DFT results

Ti2SnO6 (space group P42/mnm)
functional: HSE06 with spin-orbit coupling where it matters, at 300 K
electron density-of-states effective mass (HSE06): 1.30 m₀